Calculated properties

ordered Sn0.375Si0.125Ge0.5 (P-43m, no. 215)
functional: PET-OMat-S (machine-learned potential)
average volume per atom: 28 A^3/atom